First-principles data

PBEsol gives InAl3Ga4P8 (space group Pm, #6) a volume of 20.8 A^3/atom.

EAM (force field) predicts that Ti2CuAl (space group Pmmm) (remark: doubtful: it relaxed to a cell whose proportions differ from the given one's by over 8%) has a volume of 16.1 A^3/atom.